Task: estimate the HSE result for the (F_O + As_Si) complex in alpha-quartz silicon(IV) oxide (charge -1, spin 1/2, about C1 symmetry, nucleus: F with 1 Si at 1.58 Å, part of the defect, 2.83 Å from the atom with the most spin) (remark: this charge is never the stable one; in a test radical the isotropic part was over 25% off the all-electron value).
Answer: ¹⁹F hyperfine A-tensor eigenvalue with the smallest absolute value 146 MHz, principal value of A(¹⁹F) with the second-largest magnitude 146 MHz, principal fluorine-19 hyperfine coupling of greatest magnitude 186 MHz and core-polarisation correction to a_iso(¹⁹F) -4.68 MHz

Task: estimate the HSE result for the (N_O + F_O) complex in monoclinic hafnium(IV) oxide (P21/c) (charge +1, spin 1/2, on the O site with 3 Hf at a mean 2.08 Å and the O site with 3 Hf at a mean 2.08 Å, about C1 symmetry, nucleus: F with 3 Hf at 2.17 to 2.28 Å and 1 O at 2.48 Å, part of the defect, 2.76 Å from the atom with the most spin) (remark: this charge is never the stable one; in a test radical the isotropic part was over 25% off the all-electron value).
Answer: ¹⁹F hyperfine A-tensor eigenvalue with the smallest absolute value 8.69 MHz, principal value of A(¹⁹F) with the second-largest magnitude 9.72 MHz, principal fluorine-19 hyperfine coupling of greatest magnitude 46.0 MHz and core-polarisation correction to a_iso(¹⁹F) -6.64 MHz